Computed values

r²SCAN+rVV10 gives Ba₂GeSe₂S₂ in P2₁/m a me* at 14° from c of 0.44 m_0, an effective electron mass in the b direction of 0.51 m_0 and an electron effective mass at 14° from the normal to the bc plane of 2.2 m_0.
r²SCAN+rVV10 gives C₃₁H₂₆N₂O₄S₂ in P1 a conduction-band effective mass along a of 1.5 m_0.
DFT (r2SCAN) predicts that CsSr2BiO5 in Immm has an effective mass of electrons along the crystallographic c axis of 0.50 m_0, a conduction-band effective mass along a of 0.52 m_0 and an effective electron mass in the b direction of 1.1 m_0.
DFT (r2SCAN) predicts that SrPaS₃ in Pnma has an effective electron mass in the b direction of 5.2 m_0 and a conduction-band effective mass along a of 19 m_0.
r²SCAN+rVV10 gives ZnPuCl₆ in P3̄1m an effective mass of electrons along the crystallographic c axis of 21 m_0.
r²SCAN+rVV10 gives C₁₃H₁₀FNO in P1̄ an electron effective mass me* at 2° from a of 3.1 m_0, a me* at 11° from b of 26 m_0 and an electron effective mass at 11° from c* of 36 m_0.
DFT (r2SCAN) gives CuRh₂O₆ in Pmn2₁ an effective mass of electrons along the crystallographic c axis of 2.1 m_0, an effective electron mass in the b direction of 2.1 m_0 and a conduction-band effective mass along a of 2.1 m_0.
r²SCAN+rVV10 predicts that CH₄LiO₃P in P2₁/c has an effective electron mass in the b direction of 0.57 m_0, a me* (19° from [101]) of 0.64 m_0 and a me* (19° from [101̄]) of 0.68 m_0.
r²SCAN+rVV10 predicts that Ra2Ca2P2O in I4/mmm has a me* in the ab plane of 0.23 m_0 and an effective mass of electrons along the crystallographic c axis of 1.3 m_0.
r²SCAN+rVV10 predicts that CsVH₂Br₈ in P1̄ has a me* at 12° from b of 3.2 m_0, an electron effective mass me* at 21° from a of 4.2 m_0 and an electron effective mass at 2° from c* of 12 m_0.
r²SCAN+rVV10 predicts that Sr₂LaInTe₄ in P2/m has an effective electron mass in the b direction of 0.32 m_0, a [101]-direction electron mass of 0.34 m_0 and a me* (2° from [101̄]) of 4.0 m_0.
r²SCAN+rVV10 predicts that K5AgO2Cl2 in Cmmm has a conduction-band effective mass along a of 0.40 m_0, an effective mass of electrons along the crystallographic c axis of 0.69 m_0 and an effective electron mass in the b direction of 0.84 m_0.
r²SCAN+U predicts that Sn2VF6 in P-3m1 has a me* in the ab plane of 0.63 m_0 and an effective mass of electrons along the crystallographic c axis of 1.1 m_0.
r²SCAN+rVV10 gives RbLaIn₂Cl₆ in R3 a me* in the ab plane of 13 m_0 and an effective mass of electrons along the crystallographic c axis of 20 m_0.
DFT (r2SCAN) predicts that KCrSe2 in R3m has a me* in the ab plane of 0.44 m_0 and an effective mass of electrons along the crystallographic c axis of 0.86 m_0.
DFT (r2SCAN) gives Li₂AcRhH₈ in P3̄m1 a me* in the ab plane of 0.56 m_0 and an effective mass of electrons along the crystallographic c axis of 0.43 m_0.